First-principles data

When a 5-atom W cluster on single-layer hexagonal BN (most stable isomer lying flat on the surface) is calculated with r2SCAN+rVV10, the shortest intracluster W–W distance is 2.27 angstrom, the shortest adsorbate–N(surface) distance is 2.14 angstrom, the net Bader charge of the cluster is 1.23 e, the net spin magnetisation of the cluster by Hirshfeld partitioning is 1.8 μ_B and the adhesion energy relative to the free cluster frozen in its supported geometry (positive = bound) is 3.22 eV. We ran r2SCAN+rVV10 on hydroxylated monoclinic HfO2(-111) with 2.3 terminal and 2.3 bridging OH per nm², after adsorption of 4.6 HCl per nm² (1.31 nm² surface cell) and found that its surface-modification-induced change in vacuum level relative to the electrostatic potential at the slab center is 1.17 eV. When the aqueous conversion of [PbCl3]⁻ (trigonal pyramidal, singlet) to [PbCl3(H2O)]⁻ (seesaw, singlet) (balanced by liquid water) is calculated with ωB97M-V/SMD//B3LYP-D4 with no outer waters (remark: not checked against measurements), the standard Gibbs free energy change at 25 °C is 24.8 kJ/mol. We ran harmonic free energies on RPBE//rev-vdW-DF2 on a layer of adsorbed PF3 on silicon-terminated Mo3Si (110) (surface cell area 1.35 nm²) (remark: not checked against measurements; rough, and ignores reactions) and found that its equilibrium coverage at 200 °C and 10 Pa PF3 is 0.0 per nm², its equilibrium coverage at 300 °C and 10 Pa PF3 is 0.0 per nm² and its equilibrium coverage at 400 °C and 10 Pa PF3 is 0.0 per nm².